A sheet of Ge4I5Br3 was studied in PBE (remark: doubtful: it includes the strain energy of another functional's geometry), where its enthalpy of mixing from the two-dimensional end members GeI₂ and GeBr₂ of the same structure type equals 3.567 meV per atom.